compound & case & theory & remark & result \\
\hline
non-crystalline In–Ga–Zn oxide with [In]:[Ga]:[Zn] = 3:2:1 & O atom (bonded to 3 In and 1 Ga; 3.30 Å from the defect) at interstitial H (charge -1; as a hydroxyl; nearest metals Ga at 2.4 Å, In at 2.7 Å, Ga at 2.8 Å, Ga at 3.0 Å and Ga at 3.0 Å) & HSE06 on r2SCAN geometries & such values missed their lab check; a learned potential made the glass; metals trap two of the electrons, and in HSE06 such forms are almost never as stable as charge +1 & ¹⁷O quadrupole coupling C_Q (eQV_zz/h) 2.72 MHz \\
α-cristobalite SiO2(101), θ(F) = 4.9 nm⁻² & ligand transfer F* + HBr → Br* + HF, which hands Br to a top Si atom (originally bonded to 3 O and 1 F), 1.63 nm^2 surface supercell & transition-state theory on r2SCAN+rVV10 & this method missed its lab check on barriers & log10 of the rate in s⁻¹ at which a free site reacts over the barrier with the gas at 1 Torr, 150 °C -16.4; log10 of the rate in s⁻¹ at which a free site reacts over the barrier with the gas at 1 Torr, 250 °C -12.7; log10 of the rate in s⁻¹ at which a free site reacts over the barrier with the gas at 1 Torr, 350 °C -10.3; log10(k/s⁻¹) from the adsorbed state at 150 °C -9.8; log10(k/s⁻¹) from the adsorbed state at 250 °C -5.8; log10(k/s⁻¹) from the adsorbed state at 350 °C -3.1 \\